When CdZnP4 (space group P41) is calculated with r²SCAN, the formation energy is -0.25 eV per atom.
We ran r²SCAN on TaTi₂ScZn₂O₁₀ (space group P2₁/c, no. 14) and found that its formation energy is -2.93 eV per atom.
We ran r²SCAN on Ba₂Sr₃O₉ (space group P1, no. 1) and found that its formation energy is -2.19 eV per atom.
When SrBi₆O₂₀P₄ (space group P-1, no. 2) is calculated with r²SCAN, the formation energy is -2.10 eV per atom.
We ran r²SCAN on Zr₅C₄N (space group I4/m, no. 87) and found that its formation energy is -1.23 eV per atom.
We ran r²SCAN on Cs2Zr3Nb6Sn4C6 (space group R-3) and found that its formation energy is -0.56 eV per atom.
When Zn₇Si₃O₁₂Te (space group P-43n, no. 218) is calculated with r²SCAN, the formation energy is -2.11 eV per atom.
When Zr₃KN₄ (space group R-3m, no. 166) is calculated with r²SCAN, the formation energy is -1.63 eV per atom.
When CuMg (space group Pm-3m, no. 221) is calculated with r²SCAN, the formation energy is -0.06 eV per atom.
When Be₃Zn₂O₅ (space group Cmc2₁, no. 36) is calculated with r²SCAN+rVV10, the formation energy is -2.44 eV per atom.
We ran r²SCAN on Hf₁₁N₁₂ (space group P-3m1, no. 164) and found that its formation energy is -1.82 eV per atom.
When Zr₃LaN₅ (space group P2/m, no. 10) is calculated with r²SCAN, the formation energy is -1.68 eV per atom.